Simulation summary

DFT-HSE06 predicts that Pb4Cu4TeSSe4 (P-1) has a calculated energy band gap of 0.4 eV. DFT-HSE06 gives Mg$_2$Cd$_3$S$_4$Se (I$\bar{4}$m2, #119) a calculated energy band gap of 2.8 eV. DFT-PBEsol gives RbIBr$_2$ (R$\bar{3}$m, #166) a calculated energy band gap of 1.9 eV. r2SCAN+SOC predicts that Rb$_3$ErV$_2$O$_8$ (P$\bar{3}$m1, #164) (remark: not the ground state) has a calculated energy band gap of 3.1 eV. DFT-HSE06 gives Ga$_3$B$_4$N$_6$As (R3m, #160) (at the lattice parameters of Al$_3$B$_4$N$_6$As) a calculated energy band gap of 0.0 eV. CAM-B3LYP+SOC predicts that C$_{12}$H$_{16}$CdN$_2$S$_8$ (C2/m, #12) has a calculated energy band gap of 5.2 eV. mBEEF predicts that CdSc$_4$Sb$_4$Se (R3m, #160) has a calculated energy band gap of 1.6 eV. HSE06+D3(BJ) predicts that Pd$_3$TaTeSe$_7$ (Pm, #6) (uniaxial [001] strain of -1.2%) has a calculated energy band gap of 0.0 eV. DFT-PBEsol predicts that Cd$_4$Te$_3$Se (P$\bar{4}$3m, #215) (biaxial ε$_∥$ = +1.6%, (001) plane) has a calculated energy band gap of 0.4 eV. QSGW predicts that PNO$_2$F$_6$ (C2/m, #12) (external pressure of 1 GPa) has a calculated energy band gap of 11.4 eV. HSE06+D3 predicts that LaFCl$_2$ (R3m, #160) (uniaxial [1$\bar{1}$00] strain of +1%) has a calculated energy band gap of 6.0 eV. rSCAN predicts that Zr4IrRh3As4 (P-43m) has a calculated energy band gap of 1.3 eV.